Calculated properties

Bi3Sb3S2Te7 (P1), sheet, 2 layers
functional: r2SCAN+D4
remark: doubtful
electron affinity: 4.17 eV

BaLaS2F (P4/nmm, No. 129), (100) face, slab thickness = 8.3 Å
functional: MS0
electron affinity: 3.24 eV

Cd3Zn2S5 (C2), (100) surface, 17.9 Å film
functional: r2SCAN meta-GGA
electron affinity: 4.86 eV

Pb2CGe (R3m, No. 160), (11-20) face, slab thickness = 4.0 Å
functional: DFT (PBEsol)
electron affinity: 4.00 eV